First-principles data

- monoclinic NaSr2RuO6 in P21/c, No. 14, neutral Va_Ru, 40-atom supercell: r2SCAN meta-GGA net μ_spin per cell 4 μ_B
- trigonal MgCd2S3 in P-3m1, No. 164, (10-10) surface plane, 13.1 Å thick film: HSE06 hybrid DFT electron affinity 4.8 eV